gas-phase reaction SiH2(NMe3) → SiH2 + NMe3
functional: a collision-limit estimate on ωB97M(2)//PBE0-D3(BJ)
remark: not checked against measurements
upper limit of log10 k∞ (k∞ in s⁻¹) at 200 °C: 2.2
upper limit of log10 k∞ (k∞ in s⁻¹) at 300 °C: 4.9
upper limit of log10 k∞ (k∞ in s⁻¹) at 400 °C: 6.8

gas-phase reaction V(NtBu)Et3 → V(NtBu)Et2 + Et
functional: a collision-limit estimate on CCSD(T)//PBE0-D3(BJ)
remark: not checked against measurements
upper limit of log10 k∞ (k∞ in s⁻¹) at 200 °C: -5.4
upper limit of log10 k∞ (k∞ in s⁻¹) at 300 °C: -1.0
upper limit of log10 k∞ (k∞ in s⁻¹) at 400 °C: 2.0

gas-phase reaction PtF2 → PtF + F
functional: a collision-limit estimate on r²SCAN-D4//PBE0-D3(BJ)
remark: not checked against measurements; spin-orbit coupling is treated only roughly; the program warned about an electronic state
upper limit of log10 k∞ (k∞ in s⁻¹) at 200 °C: -35.8
upper limit of log10 k∞ (k∞ in s⁻¹) at 300 °C: -26.6
upper limit of log10 k∞ (k∞ in s⁻¹) at 400 °C: -20.1

the gas-phase reaction MgBr2 → MgBr + Br
functional: a collision-limit estimate on ωB97M-V//PBE0-D3(BJ)
remark: not checked against measurements
upper limit of log10 k∞ (k∞ in s⁻¹) at 200 °C: -27.2
upper limit of log10 k∞ (k∞ in s⁻¹) at 300 °C: -19.6
upper limit of log10 k∞ (k∞ in s⁻¹) at 400 °C: -14.2

the gas-phase reaction Ga(thd)3 → Ga(thd)2 + thd, thd: 2,2,6,6-tetramethyl-3,5-heptanedionato
functional: a collision-limit estimate on ωB97M-V//PBE0-D3(BJ)
remark: not checked against measurements
upper limit of log10 k∞ (k∞ in s⁻¹) at 200 °C: -26.7
upper limit of log10 k∞ (k∞ in s⁻¹) at 300 °C: -18.1
upper limit of log10 k∞ (k∞ in s⁻¹) at 400 °C: -12.0

the gas-phase reaction CuMe → Cu + Me
functional: a collision-limit estimate on r²SCAN-D4//PBE0-D3(BJ)
remark: not checked against measurements
upper limit of log10 k∞ (k∞ in s⁻¹) at 200 °C: -10.7
upper limit of log10 k∞ (k∞ in s⁻¹) at 300 °C: -6.0
upper limit of log10 k∞ (k∞ in s⁻¹) at 400 °C: -2.7

gas-phase reaction LiI → Li + I
functional: a collision-limit estimate on ωB97M(2)//PBE0-D3(BJ)
remark: not checked against measurements
upper limit of log10 k∞ (k∞ in s⁻¹) at 200 °C: -22.5
upper limit of log10 k∞ (k∞ in s⁻¹) at 300 °C: -16.0
upper limit of log10 k∞ (k∞ in s⁻¹) at 400 °C: -11.4

gas-phase reaction ZnMe(NHtBu) → ZnMe + NHtBu
functional: a collision-limit estimate on ωB97M-V//PBE0-D3(BJ)
remark: not checked against measurements
upper limit of log10 k∞ (k∞ in s⁻¹) at 200 °C: -17.9
upper limit of log10 k∞ (k∞ in s⁻¹) at 300 °C: -11.5
upper limit of log10 k∞ (k∞ in s⁻¹) at 400 °C: -7.0

the gas-phase reaction LaPh3 → LaPh2 + Ph
functional: a collision-limit estimate on ωB97M(2)//PBE0-D3(BJ)
remark: not checked against measurements
upper limit of log10 k∞ (k∞ in s⁻¹) at 200 °C: -17.1
upper limit of log10 k∞ (k∞ in s⁻¹) at 300 °C: -10.8
upper limit of log10 k∞ (k∞ in s⁻¹) at 400 °C: -6.4

gas-phase reaction B(GeH3)Cl2 → BCl2 + GeH3
functional: a collision-limit estimate on r²SCAN-D4//PBE0-D3(BJ)
remark: not checked against measurements
upper limit of log10 k∞ (k∞ in s⁻¹) at 200 °C: -16.7
upper limit of log10 k∞ (k∞ in s⁻¹) at 300 °C: -10.8
upper limit of log10 k∞ (k∞ in s⁻¹) at 400 °C: -6.6

gas-phase reaction TiMe4 → TiMe3 + Me
functional: a collision-limit estimate on CCSD(T)//PBE0-D3(BJ)
remark: not checked against measurements
upper limit of log10 k∞ (k∞ in s⁻¹) at 200 °C: -10.9
upper limit of log10 k∞ (k∞ in s⁻¹) at 300 °C: -5.8
upper limit of log10 k∞ (k∞ in s⁻¹) at 400 °C: -2.2

gas-phase reaction SiH3(OEt) → SiH3 + OEt
functional: a collision-limit estimate on CCSD(T)//PBE0-D3(BJ)
remark: not checked against measurements
upper limit of log10 k∞ (k∞ in s⁻¹) at 200 °C: -32.1
upper limit of log10 k∞ (k∞ in s⁻¹) at 300 °C: -23.2
upper limit of log10 k∞ (k∞ in s⁻¹) at 400 °C: -16.9

the gas-phase reaction Se(OtBu)2 → Se(OtBu) + OtBu
functional: a collision-limit estimate on r²SCAN-D4//PBE0-D3(BJ)
remark: not checked against measurements
upper limit of log10 k∞ (k∞ in s⁻¹) at 200 °C: -4.9
upper limit of log10 k∞ (k∞ in s⁻¹) at 300 °C: -0.5
upper limit of log10 k∞ (k∞ in s⁻¹) at 400 °C: 2.6

gas-phase reaction W(OiPr)6 → W(OiPr)5 + OiPr
functional: a collision-limit estimate on ωB97M(2)//PBE0-D3(BJ)
remark: not checked against measurements
upper limit of log10 k∞ (k∞ in s⁻¹) at 200 °C: -14.9
upper limit of log10 k∞ (k∞ in s⁻¹) at 300 °C: -8.5
upper limit of log10 k∞ (k∞ in s⁻¹) at 400 °C: -3.9

gas-phase reaction [Ga(NCO)3]2 → 2 Ga(NCO)3
functional: a collision-limit estimate on CCSD(T)//PBE0-D3(BJ)
remark: not checked against measurements
upper limit of log10 k∞ (k∞ in s⁻¹) at 200 °C: 1.0
upper limit of log10 k∞ (k∞ in s⁻¹) at 300 °C: 4.1
upper limit of log10 k∞ (k∞ in s⁻¹) at 400 °C: 6.3

gas-phase reaction [ZnMe(OiPr)]2 → 2 ZnMe(OiPr)
functional: a collision-limit estimate on r²SCAN-D4//PBE0-D3(BJ)
remark: not checked against measurements
upper limit of log10 k∞ (k∞ in s⁻¹) at 200 °C: 2.5
upper limit of log10 k∞ (k∞ in s⁻¹) at 300 °C: 5.5
upper limit of log10 k∞ (k∞ in s⁻¹) at 400 °C: 7.6